## Ni4SiGe3 (space group Pm, #6), under uniaxial strain of +1.5% in the [100] direction, other dimensions fixed
DFT (LDA) results
DOS within ~0.2 eV of EF: 0.298 states/eV per atom

## Hf3ZrN2 (space group Amm2, #38), under uniaxial strain of -2.4% in the [001] direction
DFT (LDA) results
DOS within ~0.2 eV of EF: 0.445 states/eV per atom

## CoSi (space group Fm-3m, #225)
DFT (r2SCAN) results
DOS within ~0.2 eV of EF: 0.654 states/eV per atom
average Fermi velocity: 5.005 10⁵ m/s
energy relative to the P213 phase: 792.5 meV per atom

## LaB6 (space group Pm-3m, #221)
DFT (r2SCAN) results
DOS within ~0.2 eV of EF: 0.124 states/eV per atom
polycrystalline shear modulus in the Voigt-Reuss-Hill approximation: 139.9 GPa
E_VRH: 333.3 GPa
elastic stiffness coefficient c11: 492.8 GPa
elastic stiffness coefficient c12: 23.54 GPa
elastic stiffness coefficient c44: 97.59 GPa
measured: Young's modulus = 402 GPa, C11 = 474 GPa (single crystal, 200 K, ultrasonic), C12 = 18 GPa (single crystal, 200 K, ultrasonic), C44 = 90.1 GPa (single crystal, 300 K, sound velocity)